C12H4Cl4S4 (space group P21/c) was studied in r2SCAN+rVV10, where its m*_DOS (electrons) equals 12 mₑ, its electron effective density of states (Nc) at 300 K equals 9.9e+20 cm^-3, its splitting between the lowest and second-lowest conduction bands equals 0.00 eV, its hole mass equals 11 mₑ, its valence-band density-of-states effective mass equals 8.6 mₑ and its hole effective density of states (Nv) at 300 K equals 6.3e+20 cm^-3.

Within r2SCAN+rVV10, C7H6N4S3 (space group P21) is found to have a m*_DOS (electrons) of 5.3 mₑ, an electron effective density of states (Nc) at 300 K of 3e+20 cm^-3, a splitting between the lowest and second-lowest conduction bands of 0.00 eV, a hole mass of 5.4 mₑ, a valence-band density-of-states effective mass of 6.8 mₑ and a hole effective density of states (Nv) at 300 K of 4.5e+20 cm^-3.

C17H16O4S2 (space group C2/c) was studied in r2SCAN+rVV10, where its m*_DOS (electrons) equals 6.5 mₑ, its electron effective density of states (Nc) at 300 K equals 4.2e+20 cm^-3, its splitting between the lowest and second-lowest conduction bands equals 0.08 eV, its hole mass equals 4.8 mₑ, its valence-band density-of-states effective mass equals 4.5 mₑ and its hole effective density of states (Nv) at 300 K equals 2.4e+20 cm^-3.

C4H8Br4O2Sn (space group Pbcn) was studied in r2SCAN+rVV10, where its m*_DOS (electrons) equals 1.1 mₑ, its electron effective density of states (Nc) at 300 K equals 2.9e+19 cm^-3, its splitting between the lowest and second-lowest conduction bands equals 0.00 eV, its hole mass equals 4.3 mₑ, its valence-band density-of-states effective mass equals 9.4 mₑ and its hole effective density of states (Nv) at 300 K equals 7.3e+20 cm^-3.

C10H16CdN2O4S4 (space group P-1) was studied in r2SCAN+rVV10, where its m*_DOS (electrons) equals 8.2 mₑ, its electron effective density of states (Nc) at 300 K equals 5.9e+20 cm^-3, its splitting between the lowest and second-lowest conduction bands equals 0.49 eV, its hole mass equals 3.2 mₑ, its valence-band density-of-states effective mass equals 5.1 mₑ and its hole effective density of states (Nv) at 300 K equals 2.9e+20 cm^-3.

K3FeNp2O9 (space group P-3m1) was studied in DFT (r2SCAN), where its m*_DOS (electrons) equals 15 mₑ, its electron effective density of states (Nc) at 300 K equals 1.5e+21 cm^-3, its CB1–CB2 separation within the CBM spin channel equals 0.00 eV, its hole mass equals 25 mₑ, its valence-band density-of-states effective mass equals 20 mₑ and its hole effective density of states (Nv) at 300 K equals 2.3e+21 cm^-3.

K2TiI2Br4 (space group C2/m) was studied in r2SCAN+rVV10, where its m*_DOS (electrons) equals 6.8 mₑ, its electron effective density of states (Nc) at 300 K equals 4.5e+20 cm^-3, its splitting between the lowest and second-lowest conduction bands equals 0.00 eV, its hole mass equals 1.9 mₑ, its valence-band density-of-states effective mass equals 4.7 mₑ and its hole effective density of states (Nv) at 300 K equals 2.5e+20 cm^-3.

Cs2RbK2CuSb2 (space group R-3m) was studied in r2SCAN+rVV10, where its m*_DOS (electrons) equals 0.24 mₑ, its electron effective density of states (Nc) at 300 K equals 3e+18 cm^-3, its splitting between the lowest and second-lowest conduction bands equals 0.48 eV, its hole mass equals 2.8 mₑ, its valence-band density-of-states effective mass equals 6.3 mₑ and its hole effective density of states (Nv) at 300 K equals 4e+20 cm^-3.

Within r2SCAN+rVV10, B3N3H3F3 (space group R-3c) is found to have a m*_DOS (electrons) of 0.59 mₑ, an electron effective density of states (Nc) at 300 K of 1.1e+19 cm^-3, a splitting between the lowest and second-lowest conduction bands of 0.97 eV, a hole mass of 3.7 mₑ, a valence-band density-of-states effective mass of 15 mₑ and a hole effective density of states (Nv) at 300 K of 1.5e+21 cm^-3.

Within DFT (r2SCAN), alpha-Al2S3 (space group P61) is found to have a m*_DOS (electrons) of 0.97 mₑ, an electron effective density of states (Nc) at 300 K of 2.4e+19 cm^-3, a splitting between the lowest and second-lowest conduction bands of 0.17 eV, a hole mass of 1.8 mₑ, a valence-band density-of-states effective mass of 1.5 mₑ and a hole effective density of states (Nv) at 300 K of 4.8e+19 cm^-3.

Within r2SCAN+rVV10, C4H4O5N (space group P-1) is found to have a m*_DOS (electrons) of 9.7 mₑ, an electron effective density of states (Nc) at 300 K of 7.6e+20 cm^-3, a splitting between the lowest and second-lowest conduction bands of 0.73 eV, a hole mass of 8.4 mₑ, a valence-band density-of-states effective mass of 13 mₑ and a hole effective density of states (Nv) at 300 K of 1.1e+21 cm^-3.

Within r2SCAN+rVV10, Cs2KAg3As2 (space group R-3m) is found to have a m*_DOS (electrons) of 0.62 mₑ, an electron effective density of states (Nc) at 300 K of 1.2e+19 cm^-3, a splitting between the lowest and second-lowest conduction bands of 0.39 eV, a hole mass of 1.4 mₑ, a valence-band density-of-states effective mass of 4.3 mₑ and a hole effective density of states (Nv) at 300 K of 2.3e+20 cm^-3.